Relaxed structures from a DFT study of the ligand transfer F* + Sn(acac)2 → acac* + SnF(acac), which hands acac to a top Al atom (originally bonded to 6 F) on α-AlF3(01-12) at its sixfold site

They can include metastable forms and reference structures, such as a clean host or a free molecule. Learned potentials proposed many of the starting structures, and made any amorphous part.

A slab (Al48C10F144H14O4Sn), relaxed in r2SCAN+rVV10 with the first 56 atoms held:
221
Lattice="13.872 0 0 0.5614 13.8607 0 0 0 30" pbc="T T F"
F 6.68 0.451 6
F 13.616 0.451 6.001
F 3.353 3.916 6
F 10.285 3.914 6.001
F 6.958 7.379 6.001
F 13.898 7.383 6
F 3.633 10.847 6
F 10.57 10.849 6
F 1.965 0.369 7.363
F 8.901 0.369 7.363
F 3.991 1.794 7.396
F 10.927 1.794 7.397
F 5.574 3.834 7.363
F 12.509 3.834 7.362
F 0.663 5.26 7.395
F 7.6 5.259 7.396
F 2.246 7.3 7.363
F 9.181 7.299 7.362
F 4.272 8.725 7.396
F 11.207 8.725 7.395
F 5.854 10.765 7.363
F 12.791 10.765 7.363
F 0.944 12.19 7.396
F 7.88 12.19 7.396
Al 0.153 0.141 7.579
Al 7.089 0.141 7.579
Al 3.762 3.606 7.579
Al 10.697 3.606 7.58
Al 0.434 7.072 7.579
Al 7.37 7.071 7.579
Al 4.042 10.536 7.579
Al 10.978 10.537 7.579
Al 3.605 0.18 7.966
Al 10.541 0.18 7.967
Al 0.277 3.646 7.966
Al 7.214 3.645 7.967
Al 3.886 7.111 7.966
Al 10.822 7.111 7.965
Al 0.559 10.576 7.966
Al 7.494 10.576 7.966
F 6.93 1.913 8.076
F 13.866 1.913 8.076
F 2.002 3.298 8.083
F 8.938 3.297 8.086
F 3.603 5.378 8.076
F 10.539 5.378 8.075
F 5.611 6.763 8.085
F 12.546 6.763 8.082
F 7.211 8.843 8.075
F 14.147 8.843 8.077
F 2.283 10.227 8.084
F 9.219 10.228 8.083
F 3.883 12.308 8.076
F 10.819 12.308 8.077
F 5.891 13.693 8.084
F 12.827 13.693 8.084
F 4.148 3.343 9.413
F 0.819 6.798 9.415
F 7.749 6.802 9.415
F 11.363 10.249 9.41
F 4.419 10.266 9.417
F 11.062 3.358 9.461
F 1.071 13.752 9.468
F 8.006 13.759 9.458
F 3.305 0.616 9.612
F 10.256 0.616 9.61
F 6.912 4.061 9.618
F 13.824 4.073 9.605
F 3.56 7.544 9.611
F 10.503 7.516 9.617
F 7.173 10.993 9.612
F 14.113 11.006 9.615
F 2.127 4.078 10.835
F 11.512 12.392 10.836
F 5.461 0.611 10.94
F 0.675 2.008 10.931
F 7.601 2.017 10.939
F 9.074 4.07 10.933
F 4.267 5.497 10.866
F 11.21 5.472 10.942
F 5.729 7.542 10.869
F 12.671 7.519 10.858
F 0.948 8.949 10.867
F 7.879 8.941 10.86
F 2.406 10.994 10.87
F 9.348 10.979 10.861
F 4.563 12.416 10.875
F 12.414 0.603 10.953
Al 3.878 3.753 11.119
Al 0.549 7.21 11.117
Al 7.485 7.21 11.126
Al 4.163 10.681 11.125
Al 11.098 10.666 11.116
Al 0.281 0.274 11.239
Al 7.216 0.272 11.229
Al 10.818 3.726 11.222
Al 3.744 0.294 11.341
Al 10.685 0.26 11.327
Al 0.417 3.745 11.309
Al 4.019 7.223 11.34
Al 10.955 7.202 11.348
Al 0.694 10.678 11.344
Al 7.631 10.669 11.345
Al 7.351 3.75 11.352
F 10.432 2.013 11.632
F 3.475 2.066 11.601
F 5.584 3.444 11.611
F 12.56 3.41 11.617
F 7.083 5.524 11.589
F 14.046 5.511 11.61
F 2.262 6.898 11.616
F 9.2 6.895 11.621
F 3.765 8.981 11.612
F 10.715 8.968 11.603
F 5.87 10.342 11.609
F 12.816 10.339 11.611
F 7.375 12.412 11.616
F 2.564 13.801 11.607
F 9.512 13.772 11.582
F 14.318 12.423 11.655
F 14.097 7.705 12.848
F 3.551 4.25 12.853
F 7.17 7.672 12.864
F 3.832 11.142 12.86
F 10.783 11.121 12.854
F 0.067 0.676 13.037
F 6.983 0.662 12.967
F 0.873 3.478 13.018
F 10.589 4.133 12.978
F 11.658 13.756 13.017
F 4.065 0.039 13.06
F 7.719 3.559 13.06
F 4.401 6.949 13.068
F 11.365 6.971 13.069
F 8.023 10.337 13.05
F 1.086 10.395 13.078
F 9.121 0.692 14.297
F 11.259 2.069 14.31
F 12.726 4.165 14.344
F 0.996 5.654 14.323
F 8.179 12.465 14.316
F 4.269 2.201 14.376
F 5.712 4.212 14.444
F 2.395 7.621 14.417
F 9.343 7.599 14.437
F 4.538 9.085 14.411
F 11.514 9.067 14.443
F 6.002 11.024 14.405
F 12.932 11.045 14.41
F 2.124 0.693 14.532
Al 3.992 3.924 14.486
F 7.89 5.642 14.457
Al 0.658 7.383 14.476
Al 7.591 7.366 14.506
Al 4.268 10.827 14.493
Al 11.184 10.8 14.495
F 1.237 12.509 14.513
Al 10.999 3.799 14.718
Al 0.589 3.941 14.738
Al 0.403 0.383 14.816
Al 7.371 0.37 14.757
Al 10.79 0.369 14.766
Al 3.913 0.447 14.875
Al 7.49 3.864 14.884
Al 4.164 7.35 14.898
Al 11.106 7.312 14.888
Al 0.816 10.785 14.898
Al 7.78 10.814 14.884
F 5.623 0.056 14.991
F 7.086 2.145 14.995
F 9.27 3.525 15.044
F 12.539 0.066 15.066
F 0.151 2.185 15.136
F 2.349 3.579 15.07
F 10.791 5.546 15.086
F 3.802 5.559 15.128
F 5.953 7.034 15.091
F 12.935 6.998 15.092
F 0.507 8.998 15.129
F 7.451 8.994 15.123
F 9.583 10.444 15.1
F 2.639 10.489 15.115
F 11.034 12.443 15.108
F 4.136 12.475 15.086
F 7.779 0.152 16.375
F 0.336 4.369 16.388
O 10.565 0.748 16.518
F 3.691 0.901 16.484
F 7.269 4.28 16.501
F 10.867 7.689 16.506
F 3.868 7.75 16.495
F 0.476 11.117 16.513
F 7.481 11.137 16.493
O 11.409 3.342 16.565
H 2.673 12.332 16.553
O 0.447 0.403 16.795
H 9.597 5.389 17.189
C 9.897 1.034 17.546
C 10.411 3.465 17.48
Sn 13.326 2.484 17.623
C 2.598 12.641 17.582
H 3.485 13.246 17.797
C 1.411 13.495 17.777
C 9.723 2.391 17.956
C 10.149 4.844 17.958
H 10.055 12.843 17.97
H 11.081 5.393 18.107
H 2.566 11.768 18.226
C 9.923 13.82 18.424
H 8.299 0.127 18.593
H 9.008 2.573 18.747
O 12.22 0.989 18.795
H 9.544 4.845 18.862
C 0.815 13.459 19.038
H 9.875 0.018 19.385
C 12.896 0.123 19.444
H 1.286 12.777 19.731
H 12.184 12.638 20.473
C 12.845 13.476 20.714
H 11.683 0.394 21.181
H 13.6 13.11 21.407

A slab (Al48C10F144H14O4Sn), relaxed in r2SCAN+rVV10 with the first 56 atoms held:
221
Lattice="13.872 0 0 0.5614 13.8607 0 0 0 30" pbc="T T F"
F 6.68 0.451 6
F 13.616 0.451 6.001
F 3.353 3.916 6
F 10.285 3.914 6.001
F 6.958 7.379 6.001
F 13.898 7.383 6
F 3.633 10.847 6
F 10.57 10.849 6
F 1.965 0.369 7.363
F 8.901 0.369 7.363
F 3.991 1.794 7.396
F 10.927 1.794 7.397
F 5.574 3.834 7.363
F 12.509 3.834 7.362
F 0.663 5.26 7.395
F 7.6 5.259 7.396
F 2.246 7.3 7.363
F 9.181 7.299 7.362
F 4.272 8.725 7.396
F 11.207 8.725 7.395
F 5.854 10.765 7.363
F 12.791 10.765 7.363
F 0.944 12.19 7.396
F 7.88 12.19 7.396
Al 0.153 0.141 7.579
Al 7.089 0.141 7.579
Al 3.762 3.606 7.579
Al 10.697 3.606 7.58
Al 0.434 7.072 7.579
Al 7.37 7.071 7.579
Al 4.042 10.536 7.579
Al 10.978 10.537 7.579
Al 3.605 0.18 7.966
Al 10.541 0.18 7.967
Al 0.277 3.646 7.966
Al 7.214 3.645 7.967
Al 3.886 7.111 7.966
Al 10.822 7.111 7.965
Al 0.559 10.576 7.966
Al 7.494 10.576 7.966
F 6.93 1.913 8.076
F 13.866 1.913 8.076
F 2.002 3.298 8.083
F 8.938 3.297 8.086
F 3.603 5.378 8.076
F 10.539 5.378 8.075
F 5.611 6.763 8.085
F 12.546 6.763 8.082
F 7.211 8.843 8.075
F 14.147 8.843 8.077
F 2.283 10.227 8.084
F 9.219 10.228 8.083
F 3.883 12.308 8.076
F 10.819 12.308 8.077
F 5.891 13.693 8.084
F 12.827 13.693 8.084
F 4.148 3.343 9.413
F 0.819 6.798 9.414
F 7.749 6.803 9.416
F 11.363 10.249 9.41
F 4.419 10.267 9.418
F 11.062 3.358 9.462
F 1.071 13.753 9.468
F 8.006 13.759 9.458
F 3.305 0.615 9.613
F 10.256 0.616 9.61
F 6.914 4.06 9.619
F 13.824 4.073 9.605
F 3.56 7.544 9.611
F 10.502 7.517 9.616
F 7.173 10.992 9.612
F 14.114 11.006 9.615
F 2.127 4.078 10.836
F 11.512 12.391 10.834
F 5.461 0.611 10.94
F 0.675 2.008 10.93
F 7.602 2.017 10.941
F 9.075 4.07 10.933
F 4.267 5.497 10.867
F 11.21 5.471 10.941
F 5.728 7.542 10.87
F 12.671 7.519 10.855
F 0.949 8.95 10.867
F 7.879 8.94 10.861
F 2.406 10.995 10.872
F 9.347 10.978 10.861
F 4.563 12.417 10.876
F 12.414 0.603 10.952
Al 3.879 3.753 11.12
Al 0.548 7.211 11.117
Al 7.485 7.209 11.127
Al 4.163 10.682 11.126
Al 11.098 10.665 11.116
Al 0.28 0.275 11.239
Al 7.216 0.272 11.229
Al 10.818 3.725 11.223
Al 3.744 0.294 11.342
Al 10.684 0.26 11.326
Al 0.417 3.745 11.309
Al 4.019 7.223 11.34
Al 10.955 7.202 11.346
Al 0.694 10.679 11.345
Al 7.631 10.668 11.346
Al 7.351 3.75 11.355
F 10.432 2.012 11.631
F 3.475 2.066 11.601
F 5.584 3.444 11.611
F 12.56 3.409 11.616
F 7.083 5.524 11.588
F 14.045 5.511 11.609
F 2.262 6.899 11.616
F 9.2 6.894 11.62
F 3.764 8.982 11.612
F 10.716 8.967 11.602
F 5.869 10.342 11.609
F 12.816 10.339 11.61
F 7.375 12.412 11.615
F 2.564 13.801 11.606
F 9.512 13.772 11.581
F 14.317 12.424 11.655
F 14.096 7.707 12.848
F 3.553 4.249 12.855
F 7.169 7.67 12.866
F 3.833 11.142 12.862
F 10.783 11.119 12.853
F 0.067 0.677 13.037
F 6.982 0.66 12.966
F 0.872 3.478 13.017
F 10.591 4.13 12.979
F 11.658 13.756 13.015
F 4.063 0.041 13.061
F 7.719 3.563 13.063
F 4.4 6.949 13.068
F 11.37 6.97 13.066
F 8.02 10.337 13.052
F 1.086 10.396 13.078
F 9.12 0.69 14.293
F 11.261 2.068 14.313
F 12.725 4.165 14.347
F 0.994 5.655 14.316
F 8.178 12.465 14.318
F 4.269 2.202 14.38
F 5.714 4.214 14.448
F 2.394 7.621 14.42
F 9.344 7.6 14.423
F 4.536 9.086 14.41
F 11.516 9.066 14.444
F 6.002 11.023 14.414
F 12.931 11.045 14.409
F 2.123 0.695 14.532
Al 3.994 3.925 14.489
F 7.891 5.641 14.465
Al 0.656 7.384 14.476
Al 7.592 7.364 14.508
Al 4.266 10.828 14.496
Al 11.185 10.8 14.494
F 1.236 12.51 14.514
Al 10.999 3.796 14.724
Al 0.59 3.944 14.735
Al 0.401 0.384 14.817
Al 7.37 0.371 14.754
Al 10.79 0.368 14.763
Al 3.912 0.447 14.877
Al 7.492 3.864 14.891
Al 11.105 7.311 14.88
Al 4.164 7.351 14.9
Al 0.816 10.786 14.9
Al 7.781 10.813 14.887
F 5.622 0.055 14.99
F 7.086 2.145 14.992
F 9.272 3.522 15.045
F 12.538 0.064 15.063
F 0.151 2.189 15.136
F 2.349 3.581 15.069
F 10.788 5.545 15.08
F 3.801 5.56 15.13
F 5.952 7.036 15.09
F 12.933 6.998 15.092
F 0.505 8.999 15.129
F 7.454 8.992 15.126
F 9.584 10.442 15.099
F 2.637 10.489 15.117
F 11.032 12.442 15.105
F 4.133 12.476 15.089
F 7.776 0.156 16.374
F 0.338 4.38 16.384
O 10.559 0.743 16.512
F 3.69 0.899 16.486
F 7.271 4.27 16.509
F 10.855 7.678 16.499
F 3.868 7.752 16.496
F 0.472 11.119 16.514
F 7.488 11.136 16.497
O 11.415 3.345 16.581
H 2.668 12.335 16.566
O 0.443 0.409 16.794
H 10.096 5.558 17.285
C 9.871 1.034 17.525
C 10.41 3.457 17.494
Sn 13.337 2.503 17.623
C 2.585 12.647 17.594
H 3.471 13.251 17.816
C 1.399 13.504 17.781
C 9.68 2.392 17.922
H 10.021 12.845 17.952
C 10.228 4.812 18.069
H 2.549 11.774 18.24
C 9.911 13.822 18.414
H 8.297 0.139 18.622
H 11.141 5.111 18.597
H 8.951 2.576 18.699
H 9.382 4.845 18.75
O 12.211 1.022 18.79
C 0.798 13.478 19.04
H 9.898 0.008 19.358
C 12.882 0.152 19.443
H 1.263 12.798 19.739
H 12.196 12.653 20.486
C 12.83 13.515 20.716
H 11.644 0.425 21.163
H 13.588 13.183 21.422

A slab (Al48C10F144H14O4Sn), relaxed in r2SCAN+rVV10 with the first 56 atoms held:
221
Lattice="13.872 0 0 0.5614 13.8607 0 0 0 30" pbc="T T F"
F 6.68 0.451 6
F 13.616 0.451 6.001
F 3.353 3.916 6
F 10.285 3.914 6.001
F 6.958 7.379 6.001
F 13.898 7.383 6
F 3.633 10.847 6
F 10.57 10.849 6
F 1.965 0.369 7.363
F 8.901 0.369 7.363
F 3.991 1.794 7.396
F 10.927 1.794 7.397
F 5.574 3.834 7.363
F 12.509 3.834 7.362
F 0.663 5.26 7.395
F 7.6 5.259 7.396
F 2.246 7.3 7.363
F 9.181 7.299 7.362
F 4.272 8.725 7.396
F 11.207 8.725 7.395
F 5.854 10.765 7.363
F 12.791 10.765 7.363
F 0.944 12.19 7.396
F 7.88 12.19 7.396
Al 0.153 0.141 7.579
Al 7.089 0.141 7.579
Al 3.762 3.606 7.579
Al 10.697 3.606 7.58
Al 0.434 7.072 7.579
Al 7.37 7.071 7.579
Al 4.042 10.536 7.579
Al 10.978 10.537 7.579
Al 3.605 0.18 7.966
Al 10.541 0.18 7.967
Al 0.277 3.646 7.966
Al 7.214 3.645 7.967
Al 3.886 7.111 7.966
Al 10.822 7.111 7.965
Al 0.559 10.576 7.966
Al 7.494 10.576 7.966
F 6.93 1.913 8.076
F 13.866 1.913 8.076
F 2.002 3.298 8.083
F 8.938 3.297 8.086
F 3.603 5.378 8.076
F 10.539 5.378 8.075
F 5.611 6.763 8.085
F 12.546 6.763 8.082
F 7.211 8.843 8.075
F 14.147 8.843 8.077
F 2.283 10.227 8.084
F 9.219 10.228 8.083
F 3.883 12.308 8.076
F 10.819 12.308 8.077
F 5.891 13.693 8.084
F 12.827 13.693 8.084
F 4.14 3.339 9.418
F 0.813 6.802 9.418
F 7.746 6.802 9.414
F 4.416 10.267 9.421
F 11.365 10.258 9.409
F 1.105 13.726 9.41
F 11.049 3.37 9.489
F 8.011 13.755 9.459
F 3.312 0.611 9.616
F 10.226 0.617 9.607
F 6.934 4.057 9.624
F 13.842 4.07 9.617
F 3.556 7.543 9.609
F 10.5 7.516 9.613
F 7.17 10.997 9.611
F 14.115 11.002 9.615
F 12.405 0.596 10.845
F 11.514 12.406 10.839
F 5.471 0.604 10.946
F 0.691 2.017 10.876
F 7.612 2.014 10.946
F 2.128 4.069 10.877
F 4.267 5.488 10.867
F 5.722 7.538 10.85
F 12.667 7.523 10.861
F 0.94 8.948 10.883
F 7.873 8.944 10.859
F 2.405 10.991 10.883
F 9.344 10.986 10.856
F 4.557 12.41 10.873
F 9.083 4.076 10.994
F 11.205 5.469 10.971
Al 0.28 0.279 11.113
Al 3.881 3.744 11.131
Al 0.544 7.204 11.127
Al 7.473 7.209 11.123
Al 4.163 10.674 11.135
Al 11.095 10.675 11.112
Al 7.226 0.27 11.223
Al 3.751 0.283 11.348
Al 10.689 0.275 11.322
Al 10.827 3.732 11.285
Al 4.016 7.214 11.337
Al 10.946 7.207 11.338
Al 0.692 10.677 11.346
Al 7.63 10.669 11.342
Al 0.42 3.745 11.354
Al 7.355 3.749 11.365
F 3.486 2.048 11.612
F 10.438 2.013 11.648
F 5.591 3.431 11.603
F 12.567 3.392 11.63
F 7.077 5.522 11.596
F 14.04 5.51 11.619
F 2.262 6.89 11.607
F 9.187 6.903 11.609
F 3.766 8.976 11.613
F 10.708 8.979 11.59
F 5.873 10.344 11.613
F 12.811 10.355 11.614
F 7.382 12.415 11.623
F 14.322 12.44 11.615
F 2.551 13.811 11.592
F 9.519 13.774 11.602
F 13.841 0.747 12.845
F 10.785 11.169 12.837
F 3.563 4.222 12.861
F 7.13 7.678 12.855
F 14.109 7.669 12.867
F 3.85 11.139 12.874
F 7.004 0.663 12.974
F 11.349 6.958 13.042
F 11.679 13.848 13.032
F 0.803 3.502 13.093
F 7.71 3.543 13.077
F 10.646 4.086 13.074
F 4.407 6.939 13.058
F 8.019 10.341 13.055
F 1.07 10.401 13.078
F 4.66 13.856 13.059
F 9.301 7.634 14.324
F 11.504 9.094 14.272
F 8.188 12.467 14.322
F 2.125 0.647 14.381
F 9.151 0.703 14.407
F 4.287 2.158 14.401
F 5.704 4.183 14.41
F 2.385 7.584 14.37
F 4.539 9.078 14.406
F 1.252 12.526 14.425
Al 0.399 0.403 14.471
Al 3.985 3.889 14.5
F 7.867 5.648 14.468
Al 0.647 7.36 14.509
Al 7.562 7.37 14.494
Al 4.266 10.818 14.518
Al 11.196 10.806 14.467
F 6.007 11.031 14.45
F 12.946 11.039 14.464
F 11.242 2.093 14.585
F 12.712 4.14 14.565
F 0.93 5.626 14.554
Al 7.364 0.358 14.733
Al 10.841 0.372 14.835
Al 11.051 7.385 14.816
Al 3.897 0.401 14.887
Al 0.576 3.833 14.946
Al 7.46 3.874 14.89
Al 10.967 3.865 14.924
Al 4.142 7.331 14.888
Al 0.849 10.785 14.908
Al 7.791 10.8 14.883
F 5.628 0.038 15.03
F 12.625 0.019 14.998
F 7.097 2.119 15.027
F 0.234 2.018 15.122
F 2.371 3.526 15.07
F 9.221 3.541 15.097
F 3.809 5.537 15.118
F 10.713 5.641 15.1
F 5.936 7.04 15.094
F 12.867 7.09 15.051
F 7.448 8.995 15.136
F 2.637 10.47 15.102
F 9.601 10.451 15.088
F 4.098 12.452 15.131
F 11.05 12.453 15.066
F 0.536 8.995 15.156
F 7.8 0.107 16.383
F 10.767 7.942 16.379
F 3.556 0.818 16.468
F 7.168 4.256 16.5
F 3.821 7.748 16.472
F 7.55 11.143 16.502
F 0.569 11.205 16.509
F 0.441 4.099 16.594
O 10.675 0.535 16.697
H 12.636 5.705 16.681
O 11.169 3.545 16.77
H 13.082 1.117 17.234
H 14.07 13.226 17.263
C 11.99 13.658 17.543
C 12.129 5.573 17.625
H 11.259 6.234 17.637
C 12.873 0.149 17.685
Sn 8.939 1.569 17.778
C 11.67 4.168 17.785
H 8.847 10.856 18.303
C 11.451 12.64 18.271
H 12.8 5.867 18.427
C 10.078 12.495 18.643
H 13.115 0.203 18.748
O 9.287 13.471 18.697
H 12.15 11.965 18.751
C 11.799 3.652 19.084
C 9.556 11.173 19.078
H 10.338 10.424 19.177
O 10.546 1.616 19.262
C 11.338 2.5 19.723
H 12.372 4.299 19.732
H 8.988 11.274 20.003
C 11.785 2.247 21.136
H 12.24 1.255 21.186
H 12.491 2.988 21.501
H 10.909 2.221 21.787

A slab (Al48C5F143H7O2), relaxed in r2SCAN+rVV10 with the first 56 atoms held:
205
Lattice="13.872 0 0 0.5614 13.8607 0 0 0 30" pbc="T T F"
F 6.68 0.451 6
F 13.616 0.451 6.001
F 3.353 3.916 6
F 10.285 3.914 6.001
F 6.958 7.379 6.001
F 13.898 7.383 6
F 3.633 10.847 6
F 10.57 10.849 6
F 1.965 0.369 7.363
F 8.901 0.369 7.363
F 3.991 1.794 7.396
F 10.927 1.794 7.397
F 5.574 3.834 7.363
F 12.509 3.834 7.362
F 0.663 5.26 7.395
F 7.6 5.259 7.396
F 2.246 7.3 7.363
F 9.181 7.299 7.362
F 4.272 8.725 7.396
F 11.207 8.725 7.395
F 5.854 10.765 7.363
F 12.791 10.765 7.363
F 0.944 12.19 7.396
F 7.88 12.19 7.396
Al 0.153 0.141 7.579
Al 7.089 0.141 7.579
Al 3.762 3.606 7.579
Al 10.697 3.606 7.58
Al 0.434 7.072 7.579
Al 7.37 7.071 7.579
Al 4.042 10.536 7.579
Al 10.978 10.537 7.579
Al 3.605 0.18 7.966
Al 10.541 0.18 7.967
Al 0.277 3.646 7.966
Al 7.214 3.645 7.967
Al 3.886 7.111 7.966
Al 10.822 7.111 7.965
Al 0.559 10.576 7.966
Al 7.494 10.576 7.966
F 6.93 1.913 8.076
F 13.866 1.913 8.076
F 2.002 3.298 8.083
F 8.938 3.297 8.086
F 3.603 5.378 8.076
F 10.539 5.378 8.075
F 5.611 6.763 8.085
F 12.546 6.763 8.082
F 7.211 8.843 8.075
F 14.147 8.843 8.077
F 2.283 10.227 8.084
F 9.219 10.228 8.083
F 3.883 12.308 8.076
F 10.819 12.308 8.077
F 5.891 13.693 8.084
F 12.827 13.693 8.084
F 4.142 3.339 9.419
F 0.816 6.804 9.421
F 7.746 6.809 9.424
F 4.421 10.271 9.424
F 11.358 10.263 9.416
F 1.098 13.727 9.419
F 8.027 13.733 9.423
F 11.054 3.361 9.465
F 3.295 0.604 9.616
F 10.223 0.6 9.612
F 6.921 4.074 9.618
F 13.846 4.072 9.614
F 3.571 7.539 9.614
F 10.508 7.519 9.617
F 7.177 11.001 9.614
F 14.117 11.002 9.615
F 5.461 0.601 10.886
F 12.396 0.583 10.873
F 0.687 2.008 10.867
F 7.606 2.015 10.881
F 2.137 4.067 10.867
F 4.275 5.487 10.88
F 11.213 5.475 10.942
F 5.734 7.536 10.876
F 12.675 7.526 10.867
F 0.948 8.946 10.88
F 7.879 8.952 10.882
F 2.411 10.995 10.876
F 9.342 10.995 10.874
F 4.558 12.413 10.884
F 11.493 12.401 10.858
F 9.073 4.065 10.955
Al 0.277 0.276 11.13
Al 7.214 0.279 11.138
Al 3.882 3.745 11.134
Al 0.55 7.203 11.136
Al 7.487 7.21 11.141
Al 4.161 10.674 11.139
Al 11.096 10.668 11.127
Al 10.828 3.733 11.237
Al 10.681 0.267 11.338
Al 0.425 3.739 11.347
Al 4.022 7.214 11.349
Al 0.697 10.674 11.346
Al 7.63 10.679 11.348
Al 3.746 0.284 11.35
Al 7.353 3.749 11.356
Al 10.959 7.206 11.354
F 3.493 2.044 11.615
F 10.432 2.01 11.624
F 5.593 3.421 11.593
F 12.565 3.389 11.607
F 7.091 5.516 11.613
F 14.046 5.505 11.617
F 2.269 6.892 11.613
F 9.201 6.898 11.619
F 3.772 8.978 11.616
F 10.707 8.978 11.598
F 5.876 10.356 11.616
F 12.815 10.353 11.611
F 7.379 12.441 11.614
F 14.325 12.437 11.616
F 2.555 13.813 11.615
F 9.487 13.802 11.609
F 6.926 0.74 12.883
F 13.835 0.746 12.865
F 3.586 4.21 12.873
F 7.168 7.685 12.876
F 14.114 7.678 12.873
F 3.852 11.142 12.879
F 10.785 11.135 12.865
F 10.597 4.128 12.979
F 4.144 0.009 13.07
F 0.86 3.458 13.055
F 7.674 3.469 13.072
F 4.409 6.947 13.071
F 11.367 6.998 13.065
F 1.098 10.403 13.067
F 8.011 10.407 13.073
F 11.615 13.783 13.054
F 11.212 2.053 14.284
F 2.132 0.648 14.399
F 4.276 2.145 14.415
F 12.725 4.103 14.355
F 0.961 5.619 14.412
F 7.858 5.626 14.421
F 2.394 7.587 14.418
F 9.322 7.61 14.414
F 4.536 9.084 14.417
F 11.499 9.083 14.44
F 12.952 11.043 14.384
F 1.246 12.543 14.405
F 8.15 12.539 14.404
Al 0.395 0.422 14.502
Al 7.306 0.415 14.534
F 9.062 0.608 14.527
Al 3.982 3.886 14.523
F 5.717 4.113 14.462
Al 0.651 7.351 14.518
Al 7.586 7.357 14.521
Al 4.257 10.818 14.527
Al 11.207 10.809 14.505
F 6.003 11.036 14.453
Al 10.986 3.812 14.757
Al 3.888 0.404 14.905
Al 10.85 0.395 14.858
Al 0.555 3.867 14.885
Al 7.498 3.865 14.91
Al 4.155 7.334 14.91
Al 11.089 7.319 14.899
Al 0.834 10.8 14.895
Al 7.775 10.794 14.911
F 9.238 3.514 15.005
F 10.752 5.576 15.038
F 5.679 0.075 15.104
F 12.647 0.06 15.089
F 0.254 2.052 15.136
F 7.155 2.05 15.14
F 2.362 3.549 15.093
F 3.838 5.537 15.126
F 5.954 7.04 15.102
F 12.908 7.025 15.112
F 0.525 9.004 15.129
F 7.452 9.003 15.14
F 2.63 10.498 15.116
F 9.578 10.495 15.083
F 11.098 12.447 15.146
F 4.126 12.465 15.128
F 3.585 0.81 16.491
O 11.321 3.457 16.467
F 0.325 4.272 16.491
F 7.229 4.267 16.506
F 10.816 7.738 16.495
F 3.86 7.751 16.495
F 0.506 11.24 16.476
F 7.533 11.222 16.504
O 10.633 0.818 16.551
C 11.279 0.837 17.674
C 11.668 3.289 17.667
H 12.691 12.755 17.726
H 11.842 5.401 17.924
C 11.733 2.006 18.254
C 12.034 13.378 18.344
H 11.076 12.86 18.417
C 12.015 4.487 18.486
H 13.069 4.432 18.764
H 12.15 1.944 19.25
H 12.477 13.475 19.332
H 11.427 4.493 19.406
